[DFT (r2SCAN)] PdZn5, (010) surface slab, around 12 angstroms thick, outermost zinc swapped out for magnesium: vacuum work function = 3.46 eV
[DFT-PBEsol] MoNi2Zn (space group No. 123), (1 1 0) facet, 9.3 Å slab: vacuum work function = 4.61 eV
[HISS] NbAu2 (space group No. 191), (11-20) facet, 4.6 Å slab (remark: doubtful): vacuum work function = 4.95 eV
[DFT (r2SCAN)] Ti3Mo3Al2 (space group No. 155), (10-10) facet, 4.1 Å slab: vacuum work function = 3.89 eV
[DFT-PBEsol] Pt8Ag (space group No. 162), (0001) facet, 13.6 Å slab: vacuum work function = 5.80 eV
[DFT-PBEsol] Ag3O4, (010) surface slab, around 9 angstroms thick, outermost oxygen swapped out for sulfur: vacuum work function = 5.75 eV
[hybrid DFT (HSE06)] MnFeCoPd (space group No. 99), (1 1 0) facet, 3.8 Å slab (remark: doubtful): vacuum work function = 4.50 eV
[DFT-PBEsol] RuOsTe4 (space group P2/m), (110) surface, 6.4 Å film: vacuum work function = 4.58 eV
[DFT-PBEsol] ScFeIrRh (space group No. 216), (1 1 0) facet, 8.7 Å slab: vacuum work function = 4.34 eV
[DFT (r2SCAN)] MnNi2Cu (space group No. 139), (1 0 0) facet, 5.4 Å slab: vacuum work function = 4.56 eV
[hybrid DFT (HSE06)] PtCu2 (space group No. 164), (10-10) facet, 6.9 Å slab: vacuum work function = 4.91 eV
[PBEsol+D3(BJ)] CuZnTe2 (space group P3m1), (11-20) surface, 4.1 Å film: vacuum work function = 5.31 eV